When the perovskite polymorph of SrTiO3 ((111) film at +2% biaxial strain, space group Cc) is calculated with r²SCAN+rVV10 (remark: not checked against measurements; functionals give different space groups), the ⟨Sr–X⟩ bond length is 2.762 Å, the minimum first-shell bond length R_min of Sr is 2.627 Å, the Sr effective coordination number is 11.4, the largest deviation of Sr from its ideal lattice site is 0.11 Å, the ⟨Ti–X⟩ bond length is 1.952 Å and the minimum first-shell bond length R_min of Ti is 1.879 Å.
We ran r²SCAN+rVV10 on a (111) superlattice of perovskite SrTiO3 and LaScO3 (1 and 1 cation planes in turn, stress-free, space group Pc) (remark: not checked against measurements) and found that its ⟨Sr–X⟩ bond length is 2.674 Å, its minimum first-shell bond length R_min of Sr is 2.495 Å, its Sr effective coordination number is 9, its largest deviation of Sr from its ideal lattice site is 0.13 Å, its ⟨La–X⟩ bond length is 2.567 Å and its minimum first-shell bond length R_min of La is 2.411 Å.
We ran r²SCAN+rVV10 on the layered Ruddlesden-Popper perovskite Sr5Ti4O13 ((001) film at +3% biaxial strain, space group Cmc21) (remark: not checked against measurements) and found that its ⟨Sr–X⟩ bond length is 2.717 Å, its minimum first-shell bond length R_min of Sr is 2.452 Å, its Sr effective coordination number is 9.9, its largest deviation of Sr from its ideal lattice site is 0.16 Å, its ⟨Ti–X⟩ bond length is 1.943 Å and its minimum first-shell bond length R_min of Ti is 1.868 Å.
When Sr-site co-substituted SrTiO3 perovskite (1 La + 1 Na, 4-f.u. cell) (lowest arrangement found, stress-free, space group P1) is calculated with r²SCAN+rVV10 (remark: not checked against measurements; its symmetry isn't settled), the ⟨Sr–X⟩ bond length is 2.707 Å, the minimum first-shell bond length R_min of Sr is 2.551 Å, the Sr effective coordination number is 11.1, the largest deviation of Sr from its ideal lattice site is 0.04 Å, the ⟨Na–X⟩ bond length is 2.705 Å and the minimum first-shell bond length R_min of Na is 2.494 Å.
We ran r²SCAN+rVV10 on perovskite SrTiO3 with 1 Sc substituting for Ti and 1 H interstitial per 8 formula units (lowest arrangement found, stress-free, space group P1) (remark: not checked against measurements) and found that its ⟨Sr–X⟩ bond length is 2.730 Å, its minimum first-shell bond length R_min of Sr is 2.530 Å, its Sr effective coordination number is 10.9, its largest deviation of Sr from its ideal lattice site is 0.16 Å, its ⟨Ti–X⟩ bond length is 1.943 Å and its minimum first-shell bond length R_min of Ti is 1.838 Å.
We ran r²SCAN+rVV10 on Sr-site co-substituted SrTiO3 perovskite (1 Bi + 1 Li, 8-f.u. cell) (lowest arrangement found, stress-free, space group P4mm) (remark: not checked against measurements) and found that its ⟨Sr–X⟩ bond length is 2.720 Å, its minimum first-shell bond length R_min of Sr is 2.569 Å, its Sr effective coordination number is 11.0, its largest deviation of Sr from its ideal lattice site is 0.29 Å, its ⟨Bi–X⟩ bond length is 2.299 Å and its minimum first-shell bond length R_min of Bi is 2.275 Å.
When Hf-site co-substituted SrHfO3 perovskite (1 Ga + 1 Ta, 8-f.u. cell) (lowest arrangement found, stress-free, space group P-1) is calculated with r²SCAN+rVV10 (remark: not checked against measurements), the ⟨Sr–X⟩ bond length is 2.710 Å, the minimum first-shell bond length R_min of Sr is 2.492 Å, the Sr effective coordination number is 8.9, the largest deviation of Sr from its ideal lattice site is 0.17 Å, the ⟨Hf–X⟩ bond length is 2.070 Å and the minimum first-shell bond length R_min of Hf is 2.053 Å.
When a (111)-stacked superlattice of perovskite-structured SrTiO3 and CaZrO3 (3 and 1 cation planes in turn, stress-free, space group R3) is calculated with r²SCAN+rVV10 (remark: not checked against measurements), the ⟨Sr–X⟩ bond length is 2.717 Å, the minimum first-shell bond length R_min of Sr is 2.526 Å, the Sr effective coordination number is 10.4, the largest deviation of Sr from its ideal lattice site is 0.15 Å, the ⟨Ca–X⟩ bond length is 2.442 Å and the minimum first-shell bond length R_min of Ca is 2.381 Å.
When the layered Ruddlesden-Popper perovskite Sr2HfO4 ((001) film at 0% biaxial strain, space group P42/ncm) is calculated with r²SCAN+rVV10 (remark: not checked against measurements), the ⟨Sr–X⟩ bond length is 2.627 Å, the minimum first-shell bond length R_min of Sr is 2.404 Å, the Sr effective coordination number is 6.6, the largest deviation of Sr from its ideal lattice site is 0.13 Å, the ⟨Hf–X⟩ bond length is 2.071 Å and the minimum first-shell bond length R_min of Hf is 2.051 Å.
We ran r²SCAN+rVV10 on a (110)-stacked superlattice of perovskite-structured SrTiO3 and BaZrO3 (2 and 2 cation planes in turn, stress-free, space group P2) (remark: not checked against measurements; its symmetry isn't settled) and found that its ⟨Sr–X⟩ bond length is 2.790 Å, its minimum first-shell bond length R_min of Sr is 2.583 Å, its Sr effective coordination number is 10.8, its largest deviation of Sr from its ideal lattice site is 0.21 Å, its ⟨Ba–X⟩ bond length is 2.893 Å and its minimum first-shell bond length R_min of Ba is 2.759 Å.
We ran r²SCAN+rVV10 on a (110)-stacked superlattice of perovskite-structured SrTiO3 and CaTiO3 (1 and 1 cation planes in turn, stress-free, space group P42mc) (remark: not checked against measurements) and found that its ⟨Sr–X⟩ bond length is 2.665 Å, its minimum first-shell bond length R_min of Sr is 2.477 Å, its Sr effective coordination number is 10.3, its largest deviation of Sr from its ideal lattice site is 0.18 Å, its ⟨Ca–X⟩ bond length is 2.486 Å and its minimum first-shell bond length R_min of Ca is 2.351 Å.
When K/Ta co-substituted Sr2TiO4 (Ruddlesden-Popper phase, 1 K replacing Sr and 1 Ta replacing Ti in 4 f.u.) (lowest arrangement found, stress-free, space group Pmm2) is calculated with r²SCAN+rVV10 (remark: not checked against measurements), the ⟨Sr–X⟩ bond length is 2.677 Å, the minimum first-shell bond length R_min of Sr is 2.426 Å, the Sr effective coordination number is 8.6, the largest deviation of Sr from its ideal lattice site is 0.09 Å, the ⟨K–X⟩ bond length is 2.732 Å and the minimum first-shell bond length R_min of K is 2.516 Å.
When perovskite-phase SrTiO3 with Hf occupying 1 of the Ti sites in 4 formula units ((111) film clamped to the lattice of SrRuO3, space group P1) is calculated with r²SCAN+rVV10 (remark: not checked against measurements; for one orientation of the dopants), the ⟨Sr–X⟩ bond length is 2.722 Å, the minimum first-shell bond length R_min of Sr is 2.530 Å, the Sr effective coordination number is 10.7, the largest deviation of Sr from its ideal lattice site is 0.10 Å, the ⟨Hf–X⟩ bond length is 2.049 Å and the minimum first-shell bond length R_min of Hf is 2.039 Å.
We ran r²SCAN+rVV10 on the layered Ruddlesden-Popper perovskite Sr3Ti2O7 ((001) film at +3% biaxial strain, space group Cmc21) (remark: not checked against measurements) and found that its ⟨Sr–X⟩ bond length is 2.696 Å, its minimum first-shell bond length R_min of Sr is 2.449 Å, its Sr effective coordination number is 9.2, its largest deviation of Sr from its ideal lattice site is 0.14 Å, its ⟨Ti–X⟩ bond length is 1.953 Å and its minimum first-shell bond length R_min of Ti is 1.890 Å.
When a (110)-stacked superlattice of perovskite-structured SrTiO3 and LaAlO3 (2 and 2 cation planes in turn, stress-free, space group P2/m) is calculated with r²SCAN+rVV10 (remark: not checked against measurements), the ⟨Sr–X⟩ bond length is 2.717 Å, the minimum first-shell bond length R_min of Sr is 2.559 Å, the Sr effective coordination number is 11.4, the largest deviation of Sr from its ideal lattice site is 0.05 Å, the ⟨La–X⟩ bond length is 2.662 Å and the minimum first-shell bond length R_min of La is 2.508 Å.
When Ti-site co-substituted SrTiO3 perovskite (1 Al + 1 Nb, 8-f.u. cell) (lowest arrangement found, stress-free, space group Pm) is calculated with r²SCAN+rVV10 (remark: not checked against measurements), the ⟨Sr–X⟩ bond length is 2.726 Å, the minimum first-shell bond length R_min of Sr is 2.619 Å, the Sr effective coordination number is 11.3, the largest deviation of Sr from its ideal lattice site is 0.09 Å, the ⟨Ti–X⟩ bond length is 1.950 Å and the minimum first-shell bond length R_min of Ti is 1.883 Å.
We ran r²SCAN+rVV10 on perovskite SrTiO3 with 1 In for Ti and 1 interstitial H in 4 formula units (lowest arrangement found, stress-free, space group P1) (remark: not checked against measurements) and found that its ⟨Sr–X⟩ bond length is 2.708 Å, its minimum first-shell bond length R_min of Sr is 2.510 Å, its Sr effective coordination number is 10.0, its largest deviation of Sr from its ideal lattice site is 0.30 Å, its ⟨Ti–X⟩ bond length is 1.936 Å and its minimum first-shell bond length R_min of Ti is 1.836 Å.
We ran r²SCAN+rVV10 on Ti-site co-substituted SrTiO3 perovskite (1 In + 1 Nb, 4-f.u. cell) (lowest arrangement found, stress-free, space group P1) (remark: not checked against measurements) and found that its ⟨Sr–X⟩ bond length is 2.722 Å, its minimum first-shell bond length R_min of Sr is 2.518 Å, its Sr effective coordination number is 10.0, its largest deviation of Sr from its ideal lattice site is 0.13 Å, its ⟨Ti–X⟩ bond length is 1.951 Å and its minimum first-shell bond length R_min of Ti is 1.882 Å.
We ran r²SCAN+rVV10 on Ba-substituted Ruddlesden-Popper Sr2TiO4 (1 Ba on Sr sites per 4 f.u.) (stress-free, space group P4mm) (remark: not checked against measurements) and found that its ⟨Sr–X⟩ bond length is 2.672 Å, its minimum first-shell bond length R_min of Sr is 2.461 Å, its Sr effective coordination number is 8.7, its largest deviation of Sr from its ideal lattice site is 0.05 Å, its ⟨Ba–X⟩ bond length is 2.722 Å and its minimum first-shell bond length R_min of Ba is 2.541 Å.
We ran r²SCAN+rVV10 on SrTiO3 in the perovskite structure with 1 In and 1 F substituting for Ti and O, respectively, per 8 f.u. (lowest arrangement found, stress-free, space group P1) (remark: not checked against measurements) and found that its ⟨Sr–X⟩ bond length is 2.717 Å, its minimum first-shell bond length R_min of Sr is 2.484 Å, its Sr effective coordination number is 10.5, its largest deviation of Sr from its ideal lattice site is 0.15 Å, its ⟨Ti–X⟩ bond length is 1.946 Å and its minimum first-shell bond length R_min of Ti is 1.789 Å.
We ran r²SCAN+rVV10 on Ti-site co-substituted SrTiO3 perovskite (1 Zn + 2 Ta, 4-f.u. cell) (lowest arrangement found, stress-free, space group P1) (remark: not checked against measurements) and found that its ⟨Sr–X⟩ bond length is 2.728 Å, its minimum first-shell bond length R_min of Sr is 2.509 Å, its Sr effective coordination number is 10.2, its largest deviation of Sr from its ideal lattice site is 0.12 Å, its ⟨Ta–X⟩ bond length is 1.978 Å and its minimum first-shell bond length R_min of Ta is 1.928 Å.
We ran r²SCAN+rVV10 on perovskite SrTiO3 with 1 Zr for Ti in 4 formula units ((110) film at -2% biaxial strain, space group P1) (remark: not checked against measurements; for one orientation of the dopants) and found that its ⟨Sr–X⟩ bond length is 2.697 Å, its minimum first-shell bond length R_min of Sr is 2.501 Å, its Sr effective coordination number is 10.3, its largest deviation of Sr from its ideal lattice site is 0.10 Å, its ⟨Zr–X⟩ bond length is 2.051 Å and its minimum first-shell bond length R_min of Zr is 2.030 Å.
We ran r²SCAN+rVV10 on perovskite SrTiO3 with 1 Cd for Sr in 8 formula units (stress-free, space group C2) (remark: not checked against measurements) and found that its ⟨Sr–X⟩ bond length is 2.691 Å, its minimum first-shell bond length R_min of Sr is 2.518 Å, its Sr effective coordination number is 10.6, its largest deviation of Sr from its ideal lattice site is 0.08 Å, its ⟨Cd–X⟩ bond length is 2.539 Å and its minimum first-shell bond length R_min of Cd is 2.344 Å.
When perovskite SrTiO3 with 1 V_Ti + 2 V_O per 8 f.u. (lowest arrangement found, stress-free, space group P1) is calculated with r²SCAN+rVV10 (remark: not checked against measurements), the ⟨Sr–X⟩ bond length is 2.722 Å, the minimum first-shell bond length R_min of Sr is 2.557 Å, the Sr effective coordination number is 10.3, the largest deviation of Sr from its ideal lattice site is 0.23 Å, the ⟨Ti–X⟩ bond length is 1.924 Å and the minimum first-shell bond length R_min of Ti is 1.717 Å.